Calculated properties

We ran r²SCAN on ordered Cs0.75Li0.25F (C2/m) and found that its vibrational free energy (50 K) is 30 meV/atom, its vibrational free energy (100 K) is 24 meV/atom, its vibrational free energy (200 K) is -1 meV/atom, its vibrational free energy (298 K) is -36 meV/atom, its vibrational free energy (600 K) is -185 meV/atom and its vibrational free energy (1000 K) is -443 meV/atom.